Calculated properties

According to SCAN+rVV10, the Zn2HgS2Se (11-20) surface [P3m1, No. 156] (4.0 Å thick film) has a conduction band minimum below the vacuum level of 3.82 eV.
At the DFT-r2SCAN level, the (110) surface of YSc2InN4 [Imma] (11.5 Å film) shows a conduction band minimum below the vacuum level of 2.30 eV.
At the HISS level, the BiNiO4 (110) surface [I41md, No. 109] (7.1 Å thick film) (remark: doubtful: this k-mesh is coarse for a metal) shows a conduction band minimum below the vacuum level of 6.45 eV.
According to WC, the Ca2BN2F (001) surface [Pnma, No. 62] (14.9 Å thick film) has a conduction band minimum below the vacuum level of 1.86 eV.
At the LAK level, the lead polonide (001) surface [Fm-3m, No. 225] (16.4 Å thick film) shows a conduction band minimum below the vacuum level of 3.85 eV.
At the DFT-HSE06 level, a (001) film of CaIrO3 (about 10 Å thick, with Se for the outermost O) (remark: doubtful) shows a conduction band minimum below the vacuum level of 4.25 eV.
At the DFT-r2SCAN level, the GaBAs2 (11-20) surface [P3m1, No. 156] (7.3 Å thick film) shows a conduction band minimum below the vacuum level of 4.11 eV.
According to r²SCAN+D3(BJ)-ATM, the Bi2ScS4Cl (010) surface [C2/m, No. 12] (5.9 Å thick film) has a conduction band minimum below the vacuum level of 4.57 eV.
At the DFT-HSE06 level, the (10-10) surface of GaAl2N3 [P31m] (14.1 Å film) shows a conduction band minimum below the vacuum level of 2.58 eV.
At the DFT-HSE06 level, the WTl2Cl4Br2 (001) surface [C2/m, No. 12] (11.4 Å thick film) (remark: doubtful) shows a conduction band minimum below the vacuum level of 4.62 eV.
At the DFT (LDA) level, the ZnCa2N2 (100) surface [I4/mmm, No. 139] (3.6 Å thick film) shows a conduction band minimum below the vacuum level of 1.39 eV.
At the EV93 level, a two-dimensional (2D) nanosheet of LaHBr2 [P63/mmc, No. 194] (1-layer-thick film) shows a conduction band minimum below the vacuum level of 3.03 eV.
According to DFT-HSE06, the Ga2Si2O7 (110) surface [C2/m, No. 12] (4.8 Å thick film) has a conduction band minimum below the vacuum level of 4.05 eV.
At the HISS level, the K3OBr (100) surface [P4/mbm, No. 127] (10.9 Å thick film) shows a conduction band minimum below the vacuum level of 0.63 eV.
According to HLE16, a sheet of Bi2Sb4S3Te6 [Cm] (2 layers) (remark: doubtful) has a conduction band minimum below the vacuum level of 5.48 eV.
At the DFT-HSE06 level, the (010) surface of CaAgSb [Pnma] (9.1 Å film) shows a conduction band minimum below the vacuum level of 3.01 eV.
According to vdW-DF2, a two-dimensional (2D) nanosheet of La2SeF2Cl2 [R-3m, No. 166] (1-layer-thick film) has a conduction band minimum below the vacuum level of 4.48 eV.
According to DFT-HSE06, the barium hexafluorostannate (001) surface [Fm-3m, No. 225] (4.5 Å thick film) has a conduction band minimum below the vacuum level of 2.35 eV.
According to DFT (LDA), the Al3InAsSb3 (010) surface [Cm, No. 8] (10.8 Å thick film) has a conduction band minimum below the vacuum level of 4.38 eV.
At the DFT-HSE06 level, the AuCsSe3 (001) surface [C2/c, No. 15] (14.1 Å thick film) shows a conduction band minimum below the vacuum level of 3.04 eV.
According to DFT-HSE06, the (100) surface of ZrTiAs2Te2 [Imm2] (3.6 Å film) has a conduction band minimum below the vacuum level of 4.29 eV.
At the DFT-PBEsol level, the strontium stannate (11-20) surface [R-3c, No. 167] (5.8 Å thick film) shows a conduction band minimum below the vacuum level of 3.86 eV.
At the r²SCAN+rVV10 level, the RbFr4Br5 (100) surface [Immm, No. 71] (10.2 Å thick film) shows a conduction band minimum below the vacuum level of 1.38 eV.
According to optB86b-vdW, the TlNa2As (010) surface [P21/m, No. 11] (11.3 Å thick film) has a conduction band minimum below the vacuum level of 3.06 eV.
At the DFT-r2SCAN level, the zinc(II) selenide (11-20) surface [R3m, No. 160] (6.0 Å thick film) shows a conduction band minimum below the vacuum level of 3.41 eV. Experiment gives ZnSe (F-43m) an electron affinity of 3.9 eV.
According to DFT-HSE06, the ThK4O4 (010) surface [C2/m, No. 12] (3.7 Å thick film) has a conduction band minimum below the vacuum level of 1.11 eV.
At the DFT-r2SCAN level, the HfSrP2 (11-20) surface [R3m, No. 160] (9.6 Å thick film) shows a conduction band minimum below the vacuum level of 3.35 eV.
According to SCAN+rVV10, the (11-20) surface of SrPtWO6 [P312] (5.2 Å film) (remark: doubtful: a missing or small moment may come from starting with too little spin, or none) has a conduction band minimum below the vacuum level of 5.70 eV.
At the HISS level, a two-dimensional (2D) nanosheet of β-tellurium monoiodide [C2/m, No. 12] (1-layer-thick film) shows a conduction band minimum below the vacuum level of 4.69 eV.
At the DFT-PBEsol level, the (100) surface of InGa3Al2P6 [C2] (11.7 Å film) shows a conduction band minimum below the vacuum level of 4.39 eV.
According to DFT-r2SCAN, a sheet of HfTiSSe3 [Pm] (1 layer) has a conduction band minimum below the vacuum level of 5.45 eV.
At the DFT-PBEsol level, the ordered InP0.25As0.75 (100) surface [Pmn21, No. 31] (4.3 Å thick film) shows a conduction band minimum below the vacuum level of 3.60 eV.